Simulation summary

[rev-vdW-DF2] hexagonal tungsten bismuth bromide WBiBr (P-6m2, hexagonal): D_calc = 11.18 g/cm³, nearest-neighbor distance averaged over all atoms = 2.803 Å, unit-cell parameter a = 3.271 Å, c lattice constant = 15.15 Å, average nearest-neighbor distance at the 3-coordinate Bi site = 2.913 Å